Calculated properties

gaseous Ge(OMe)2 (name: dimethoxogermanium) was studied in binary-encounter-Bethe (BEB) theory on G0W0 levels//ωB97X-D3(BJ) (remark: not checked against measurements), where its electron energy at the peak of the ionization cross section equals 77 eV.

the H3PO4-aided attack of water that breaks the Ge–Ge bond of the Ge cluster model Ge(OH)3-GeH3 in the aqueous phase (1 M etchant, 3 more waters treated explicitly, associative channel) was studied in ωB97M-V/SMD//B3LYP-D4 (remark: this method missed its lab check; ωB97M-V's barriers for Ge and SiGe are far above those from measured etch rates), where its Gibbs energy barrier at 25 °C (largest rise from the reactants or any minimum reached first) equals 162.2 kJ/mol, its log10 of the Eyring rate per bond in s⁻¹ (25 °C, 1 mol/L of etchant) equals -15.6 and its log10 of the second-order Eyring rate constant per bond in L mol⁻¹ s⁻¹ (25 °C, dilute limit) equals -15.6.

Within r2SCAN+rVV10//rev-vdW-DF2, the reaction CO* → C* + O* on Mo(110) precovered with 8.9 Cl per nm² (1.12 nm² cell) (remark: the same calculation in rev-vdW-DF2 missed its lab check on clean surfaces' barriers; the surface itself rearranges; the layer rearranges into a higher form than its reference, and a lower one may exist; the barrier may be too high, as the path starts above the reactants' lowest state) is found to have a reverse activation barrier from the separately adsorbed products of 3.03 eV.

Within r2SCAN, an O atom (bonded to 3 Ga; 2.24 Å from the defect) at interstitial H (charge -1; as a hydroxyl; nearest metals Ga at 2.5 Å, In at 2.7 Å, In at 3.0 Å, Ga at 3.1 Å and Zn at 3.1 Å) in amorphous In-Ga-Zn oxide (In:Ga:Zn = 1:2:1) (remark: not checked against measurements; a learned potential made the glass; it may ionize in a larger cell; metals trap two of the electrons, and in HSE06 such forms are almost never as stable as charge +1; without the cell's charged background, about 0.2 eV higher per unit of positive charge; with the core hole its sign may differ) is found to have an initial-state O 1s binding-energy shift (relative to its element's mean in the defect-free film) of 0.29 eV and an initial-state O 1s binding-energy shift (relative to the same atom without the defect) of 0.20 eV.

The band of the bend of SiH bonded to two Cl and Ge (the lower in wavenumber of 2 such; one mode per cell) at the reacting site after the step SiH2Cl2(g) → SiHCl2* + H* (at the two atoms of one dimer (bare Ge and bare Ge)) on clean Ge(001)-2×1 (2.6 nm² cell) was studied in PBEsol (remark: the product may have lower forms), where its harmonic wavenumber equals 696 cm-1.

an adsorbed Al monomer on clean HfO2(-111) (monoclinic phase) was studied in transition-state theory on rev-vdW-DF2 with r2SCAN+rVV10's prefactor (remark: the same calculation in r2SCAN+rVV10 missed its lab check on barriers), where its rate per path of hopping in the easiest direction (25 °C) equals 0.50 s⁻¹, its rate per path of hopping in the easiest direction (100 °C) equals 240 s⁻¹, its rate per path of hopping in the easiest direction (250 °C) equals 270000 s⁻¹ and its rate per path of hopping in the easiest direction (400 °C) equals 1.4e+07 s⁻¹.

Within r2SCAN, the 9 non-hydroxyl O atoms (those within 4 Å of the defect) at interstitial H (charge -1; as a hydroxyl; nearest metals Zn at 2.4 Å, Zn at 2.5 Å, Zn at 2.5 Å, Zn at 2.6 Å and In at 3.0 Å) in indium zinc oxide (amorphous, 2 In per 1 Zn) (remark: not checked against measurements; a learned potential made the glass; it may ionize in a larger cell; metals trap two of the electrons, and in HSE06 such forms are almost never as stable as charge +1; without the cell's charged background, about 0.2 eV higher per unit of positive charge) is found to have a mean initial-state O 1s binding-energy shift (relative to the same atoms without the defect) of -0.12 eV.

β-Ga2O3:Ta (C2/m) with [Ta] = 3.2×10²¹ cm⁻³ (8.33% of the Ga sites) (neutral dopant in a periodic supercell, site coordinated by 6 O, undoped r2SCAN lattice parameters, Cs site symmetry, without SOC) was studied in HSE06 on r2SCAN geometries (remark: not checked against measurements; dopant states pin the Fermi level, so the carrier count is an estimate), where its shift of the valence band edge on doping (aligned at the host's cores) equals -0.147 eV, its spectral weight kept by the valence band edge equals 95 %, its share of the valence band edge on Ta equals 0.2 %, its shift of the conduction band edge on doping (aligned at the host's cores) equals -0.017 eV, its spectral weight kept by the conduction band edge equals 68 % and its share of the conduction band edge on Ta equals 14 %.

Within transition-state theory on HSE06-D3(BJ)//r2SCAN+rVV10, the reaction Sn-O-H* + ZnEt2 → Sn-O-ZnEt* + C2H6 (next cycle's ligand exchange; following O-H* + SnCl4 → O-SnCl3* + HCl and then O-SnCl3* + H2O → O-SnCl2(OH)* + HCl and then O-SnCl2(OH)* + H2O → O-SnCl(OH)2* + HCl and then O-SnCl(OH)2* + H2O → O-Sn(OH)3* + HCl; the grafted Sn is bonded to one O and one OH of the surface) on (101) surface of α-cristobalite SiO2 with 4.9 Q³ silanols per nm² (simulation cell of area 1.63 nm²) (remark: r2SCAN+rVV10 missed its lab check on barriers; the starting surface has a lower form) is found to have a log10 of the rate constant of crossing the barrier in s⁻¹ (from the adsorbed state, 300 °C) of 6.9 and a log10 of the rate constant of crossing the barrier in s⁻¹ (from the adsorbed state, 400 °C) of 7.8.

An O atom (bonded to 4 In; 3.92 Å from the defect) at an O vacancy (charge +2; the missing O was bonded to 4 In; nearest metals In at 2.3 Å, In at 2.7 Å, In at 2.7 Å, In at 2.9 Å and In at 3.5 Å) in amorphous In-Zn oxide (In:Zn = 5:1) was studied in r2SCAN (remark: such values missed their lab check; a learned potential made the glass; includes a lasting rearrangement of the glass), where its quadrupole coupling C_Q of ¹⁷O equals -2.20 MHz and its field-gradient asymmetry η equals 0.22.

An ordered monolayer of the thiol C6HF5S (R-SH → RS* + ½ H2, R = pentafluorophenyl) on pristine (110) facet of Ta (surface density 3.72 molecules per nm², 2 in each cell) was studied in BEEF-vdW on rev-vdW-DF2 geometries (remark: not checked against measurements), where its work function of the uncoated surface equals 5.01 eV.

Within DD-r2SCAN, Cl on C's site next to a vacancy of Si in 4H-SiC (P63mc) (in its lowest form at each charge) (remark: the spin is unsure; its two charges lie on unlike sites or axes; not checked against measurements) is found to have a transition level above valence band (+1/0) of 1.69 eV, a pressure coefficient of the transition level's height above the valence band (+1/0) of 1 meV/GPa and a pressure coefficient of the transition level's depth below the conduction band (+1/0) of 2 meV/GPa.

Nitrogen on the silicon site at the undissociated screw dislocation in Si (No. 227) (Burgers vector 1/2⟨110⟩, line along ⟨110⟩, core structure: glide set, reconstructed with a double period, one defect per 15.4 Å of line) was studied in HSE06 on r2SCAN geometries (remark: the same calculation in r2SCAN missed its lab check; the clean core has a lower form, which was corrected for), where its binding energy to the dislocation (positive if they attract, Fermi level 0.22 eV above the valence band) equals 1.41 eV and its binding energy to the dislocation (positive if they attract, Fermi level 0.95 eV above the valence band) equals 1.58 eV.

Within PBEsol, the band of the C-H stretch of CH3 bonded to N (the 3rd highest in wavenumber of 3 such; one mode per cell) at the reacting site after the step O-H* + Hf(NMe2)4 → O-Hf(NMe2)3* + HNMe2 on AlN(10-10) fully covered with Al–OH and N–H groups (one adsorbate per top-layer Al or N) (simulation cell of 0.9 nm²) (remark: the product may have lower forms) is found to have a harmonic wavenumber of 2838 cm-1.

OH adsorbed on the Rh(111) surface precovered with 9.9 × 10^14 F atoms/cm² (A = 1.01 nm²) was studied in optB88-vdW//rev-vdW-DF2 (remark: the same calculation in rev-vdW-DF2 missed its lab check on clean surfaces), where its formation energy (against H2O(g) and H2(g)) equals 0.14 eV and its change in adsorption energy from the clean surface (positive if weaker) equals 0.19 eV.

A Ga atom (bonded to 4 O; 3.72 Å from the defect) at an O vacancy holding one H (charge +1; as H on metal; the missing O was bonded to 1 In and 2 Ga; nearest metals Ga at 1.9 Å, Ga at 1.9 Å, In at 2.4 Å, In at 3.4 Å and Ga at 3.5 Å) in indium gallium oxide (amorphous, 1 In per 1 Ga) was studied in HSE06 on r2SCAN geometries (remark: such values missed their lab check; a learned potential made the glass), where its quadrupole coupling C_Q of ⁷¹Ga equals 6.9 MHz.